When WTa2 [P-3m1] is calculated with GGA-PBE, the density of states N(E) averaged over approximately EF ± 0.2 eV is 1.104 states/eV per atom.

We ran GGA-PBEsol on hexagonal Ta2NbN3 [P-6] (remark: doubtful) and found that its density of states N(E) averaged over approximately EF ± 0.2 eV is 0.111 states/eV per atom.

We ran GGA-PBEsol on tetragonal SbO2 [P42/mnm] and found that its density of states N(E) averaged over approximately EF ± 0.2 eV is 0.323 states/eV per atom.

When cubic Zn4Te3Se [Pm-3m] is calculated with revTPSS, the density of states N(E) averaged over approximately EF ± 0.2 eV is 0.438 states/eV per atom.

When tetragonal Cu2In2SnSb [P-4m2] (ε_biax = +4.5% in the (001) plane, all other strains zero) is calculated with GGA-PBEsol, the density of states N(E) averaged over approximately EF ± 0.2 eV is 0.377 states/eV per atom, the strain energy Es is 39.39 meV atom⁻¹ and the average in-plane stress (tensile positive) is 6.141 GPa.

When trigonal Hf3Zr3C4 [P3m1] (in the unit cell of Hf3Ti3C4) is calculated with GGA-PBEsol, the density of states N(E) averaged over approximately EF ± 0.2 eV is 0.200 states/eV per atom.

When cubic Laves phase LuAl2 [Fd-3m] is calculated with r²SCAN, the density of states N(E) averaged over approximately EF ± 0.2 eV is 0.539 states/eV per atom.

We ran GGA-PBEsol on hexagonal ZrN [P63/mmc] (uniaxial [0001] strain of +1%) and found that its density of states N(E) averaged over approximately EF ± 0.2 eV is 0.399 states/eV per atom, its ⟨vF⟩ is 4.525 10⁵ m/s, its strain energy Es is 2.082 meV atom⁻¹ and its σ_uniaxial (tensile > 0) is 5.105 GPa.